Calculated properties

Ge1 O4 Si1(010) surface [Pmn2₁], 8.7 Å film / HSE06@PBE / calculated Eg 5.09 eV
Nb2 O5 [Pbam] / DFT (PBEsol) / crystal density 3.663 g/cm³ / average nearest-neighbour interatomic distance 1.848 angstrom / lattice constant a 5.652 angstrom / cell parameter along the b axis 12.03 angstrom / lattice parameter c 3.544 angstrom / mean separation ⟨d⟩ between niobium and its 5 closest neighbors 1.923 angstrom; vs experimental value: Nb2 O5 (phase not stated): density = 4.6 g/cm³ (given as specific gravity)
ZrTiS4 [P-3m1], As substituting for S (next to 3 Zr), 1 in 16 / DFT-LDA (remark: doubtful: it includes the strain energy of another functional's geometry) / ΔE_sub 2.37 eV
B1 Ga1 Sb2(112̄0) surface [P3m1], 6.0 Å film / PBE+D3 / work function φ 4.00 eV
Mg2ZnO3 [Immm], (001) surface, 18.1 Å film / SCAN / conduction band minimum below the vacuum level 2.68 eV
Bi3 Sb1 Te6 [Pm], sheet, 2 layers / DFT-LDA / conduction band minimum below the vacuum level 4.71 eV
Hf2 S4 Te2 Zr1, point defect Zr_Hf× in a sheet, 36-atom cell / DFT (PBEsol) / calculated largest Eg near the Fermi energy 0.335 eV / calculated HOMO-LUMO energy gap ΔEHL 0.335 eV
MoSi2-type Hf₂Cu(110) surface, 11.0 Å film / SevenNet-l3i5 (machine-learned potential) / surface energy per unit area 1.41 J/m2